{"formula": "baddeleyite (zirconium dioxide)", "case": "H–Nb complex (H(i)–Nb(Zr)), charge +1, spin 1/2, about C1 symmetry, nucleus: Zr with 7 O at 2.05 to 2.28 Å, 3.43 Å from the atom with the most spin", "xc": "hybrid DFT (HSE06)", "remark": "not checked against measurements", "quadrupole coupling eQVzz/h of ⁹¹Zr [MHz]": -24.9, "field-gradient asymmetry η": 0.14}
{"formula": "a-In–Ga–Zn–O with cation ratio In:Ga:Zn = 3:2:1", "case": "O atom (bonded to 3 In and 1 Zn; 3.13 Å from the defect) at interstitial H (charge +1; as a hydroxyl; nearest metals Ga at 2.3 Å, Zn at 2.5 Å, Ga at 2.7 Å, In at 2.7 Å and Ga at 3.0 Å)", "xc": "HSE06 on r2SCAN geometries", "remark": "such values missed their lab check; a learned potential made the glass", "quadrupole coupling C_Q of ¹⁷O [MHz]": 2.44}
{"formula": "amorphous In-Ga-Zn oxide (In:Ga:Zn = 2:1:2)", "case": "O atom (bonded to 1 In and 2 Ga; 2.26 Å from the defect) at interstitial H (charge -1; as a hydroxyl; nearest metals Ga at 2.3 Å, Ga at 2.5 Å, Ga at 2.6 Å, Zn at 2.6 Å and In at 2.6 Å)", "xc": "HSE06 on r2SCAN geometries", "remark": "such values missed their lab check; a learned potential made the glass; metals trap two of the electrons, and in HSE06 such forms are almost never as stable as charge +1; includes a lasting rearrangement of the glass", "quadrupole coupling C_Q of ¹⁷O [MHz]": 6.34}
{"formula": "ZrSiO4", "sg": "I41/amd", "case": "N on O's site, net spin 1 μB at charge +2 and 0 μB at charge +1, in a metastable form at charge +2", "xc": "HISS", "remark": "one charge is never the lowest (negative U); the same atoms are lower as another defect; from an extrapolated curve; such barriers missed their lab check, and real ones can be far lower", "classical capture barrier from the configuration-coordinate curves (hole capture at charge +1) [eV]": 0.00}